Computed values

According to PET-MAD-S 1.6 (machine-learned potential), the (10-10) surface of Cu2Al (P-3m1) (7.1 Å film) (remark: doubtful: the cells may differ in a second way, such as a distortion that only some of them made, so their differences needn't come from the stated change) has a surface energy of 1.62 J/m2. According to SCAN+rVV10, the (010) face of ordered Hg0.75Zn0.25S (Cm) (10.1 Å thick) (remark: doubtful: it includes the strain energy of another functional's geometry) has a surface energy of 0.37 J/m2. At the DFT-HSE06 level, the (010) surface of Ti2CoNiSi2 (Pmc21) (13.8 Å film) (remark: doubtful: it includes the strain energy of another functional's geometry) shows a surface energy of 2.79 J/m2. At the r2SCAN+rVV10 level, the (110) face of AlNiGe (F-43m) (7.9 Å thick) shows a surface energy of 1.76 J/m2. According to DFT-r2SCAN, the (11-20) face of Al2Cu3Ag (P3m1) (6.9 Å thick) has a surface energy of 1.20 J/m2. At the HSEsol level, the (311) face of L12 AgPt3 (Pm-3m) (7.1 Å thick) (remark: doubtful: it includes the strain energy of another functional's geometry) shows a surface energy of 2.01 J/m2. According to LAK, the (110) face of Na2KP (Fm-3m) (12.7 Å thick) (remark: doubtful: it includes the strain energy of another functional's geometry) has a surface energy of 0.47 J/m2. According to r2SCAN+SOC, the (100) face of GaRh2CaSi (P4/nmm) (8.2 Å thick) has a surface energy of 1.43 J/m2. According to DFT-PBEsol, the (001) face of B20 FeSi (4.4 Å thick) (remark: doubtful) has a surface energy of 2.56 J/m2. According to DFT-HSE06, the (001) face of BiPtSb (P213) (9.9 Å thick) (remark: doubtful: it includes the strain energy of another functional's geometry) has a surface energy of 0.65 J/m2. At the DFT-r2SCAN level, the (111) face of Mg2Si (Fm-3m) (11.0 Å thick) shows a surface energy of 0.68 J/m2. According to DFT-r2SCAN, the (110) surface of Sc5CoAg4 (P4/mmm) (9.2 Å film) has a surface energy of 1.30 J/m2. According to PET-MAD-S 1.6 (machine-learned potential), the (110) surface of Rb2PdF3Cl (Amm2) (7.1 Å film) has a surface energy of 0.28 J/m2. At the BLYP+D3(BJ) level, the (110) face of ordered Mg0.5Cd0.5Te (Pmc21) (11.9 Å thick) (remark: doubtful: it includes the strain energy of another functional's geometry) shows a surface energy of 0.51 J/m2. According to DFT-HSE06, the (110) face of Cu2Ni3Co (P4mm) (3.5 Å thick) (remark: doubtful: it includes the strain energy of another functional's geometry) has a surface energy of 1.40 J/m2. At the PET-OMAD-S (machine-learned potential) level, the (110) face of ZnIrScY (F-43m) (4.7 Å thick) shows a surface energy of 1.03 J/m2.